Computed values

ZrRbKClI3Br2 (space group P1, No. 1) by r²SCAN => average distance from K to its 10 nearest neighbors 3.819 Å